DFT results

B2 NpTe, (110) surface, 10.4-Å-thick slab
functional: HSE06
remark: doubtful: the run may have ended in a false, metastable or unconverged electronic or spin state
magnetic moment per atom: 2.46 μB/atom

CaLaPdAg [Pm]
functional: AM05
near-Fermi-level density of states (DOS, window half-width ≈ 0.4 eV): 0.702 states/eV per atom

stannite Cu2ZnSiTe4 [I-42m], Sn substituting for Cu, 1 in 8
functional: HSE06
calculated HOMO-LUMO energy gap ΔEHL: 0.000 eV

Mn2Rb3Br7 [I4/mmm, tetragonal], (100) surface, 7.9-Å-thick slab
functional: r2SCAN+rVV10
remark: not the ground state
ionization potential: 4.75 eV